- gaseous tris(ethylcyclopentadienyl)yttrium (Y(EtCp)3), Y atom (bonded to 15 C), isolated molecule: r²SCAN+rVV10 shortest Y–C bond length 2.65 Å, longest Y–C bond length 2.73 Å